Computed values

Calculations on hexagonal InGaO3(11-20) on a cubic CdS(110) substrate with r²SCAN+rVV10 yield a work of separation of 1.03 J/m², a shortest distance across of 2.23 Å and an interface dipole of -0.769 eV.
Calculations on cubic ZrN(100) on a cubic ErAs(100) substrate with r²SCAN+rVV10 yield a work of separation of 1.21 J/m², a shortest distance across of 2.77 Å and a contact potential of -1.94 eV.
With DFT-HSE06, we obtain for Cd8Tl5Te5F11 (space group P-4m2) a calculated least direct gap of 2.10 eV and a calculated band gap with spin-orbit coupling of 1.78 eV.
With r²SCAN+rVV10 with HSE06 band edges, we obtain for tetragonal Ba2ZrO4(001) grown on tetragonal ZrO2(001) a valence offset (film less substrate) of 3.77 eV and a conduction offset (film less substrate) of 2.69 eV.
Calculations on cubic LiCl(100) on a tetragonal Si3Ge(110) [diamond structure (100)] substrate with r²SCAN+rVV10 yield a work of separation of 0.135 J/m², a shortest distance across of 2.84 Å and an interface dipole of -0.723 eV.
With r²SCAN+rVV10, we obtain for cubic LaZn(100) on an orthorhombic SrSnO3(010) substrate (remark: this method failed a lab check: work of separation) a work of separation of 3.43 J/m².
With HSE06 + SOC, we obtain for In0.9375Ga0.0625As/AlAs0.4375Sb0.5625 on InAs(001) an electron barrier from the first layer into the second of 1.09 eV, a hole barrier from the first layer into the second of -0.0325 eV, a calculated first layer's gap of 0.277 eV and a calculated second layer's gap of 1.34 eV.
Calculations on cubic RbF(100) grown on cubic ZrOS(100) with r²SCAN+rVV10 with HSE06 band edges yield a valence offset (film less substrate) of -3.75 eV and a conduction offset (film less substrate) of 0.505 eV.
Calculations on Fm-3m KF(100) on P4/n SrBr2(001) with r²SCAN+rVV10 yield a work of separation of 0.361 J/m², a shortest distance across of 2.34 Å and an interface dipole of -1.84 eV.
With r²SCAN+rVV10 with HSE06 band edges, we obtain for rhombohedral Sr3V2O8(0001) grown on rhombohedral Ga2O3(01-12) a valence offset (film less substrate) of -0.318 eV and a conduction offset (film less substrate) of 0.281 eV.
With r²SCAN+rVV10 with HSE06 band edges, we obtain for trigonal BeF2(10-10) grown on hexagonal GaN(10-10) a valence offset (film less substrate) of -4.50 eV and a conduction offset (film less substrate) of 3.37 eV.
Calculations on cubic KCl(100) grown on cubic Mg2Si(110) with r²SCAN+rVV10 with HSE06 band edges yield a valence offset (film less substrate) of -5.22 eV and a conduction offset (film less substrate) of 0.832 eV.